First-principles data

* P on the Si site near the interface of SiO₂ on Si(001), 7.8 Å from interface 1 on the Si side: HSE06 (remark: one site in one model; shallow levels aren't counted) thermodynamically stable charge state across the entire band gap of Si 1 e